Computed values

Within DFT (PBEsol), Pb2HfSnO6 [R3, #146] is found to have a calculated direct gap Eg,dir of 2.930 eV.